First-principles data

Crystal & System & Method & Remark & log10 of the uptake rate ratio of Ru(0001) to HfO$_2$ at 150 °C & log10 of the uptake rate ratio of Ru(0001) to HfO$_2$ at 250 °C \\
\hline
bare Ru(0001) versus amorphous HfO2 with 6.7 OH per nm² & initial uptake of tetrakis(tert-butoxo)hafnium after the inhibitor butylphosphonic acid (100 Pa; a layer with a one-molecule gap in each cell wherever it stays), precursor at 10 Pa & transition-state theory on optB88-vdW//r²SCAN+rVV10 (no better than guessing on published processes) & r2SCAN+rVV10 missed its lab check on sticking probabilities; first steps on ideal surfaces, not a film's selectivity; one patch of a glass that a learned potential made; this approach missed its lab check on selectivity; uptake on HfO2 is rough; uptake on Ru(0001) may be too low & -41.9 & -33.8 \\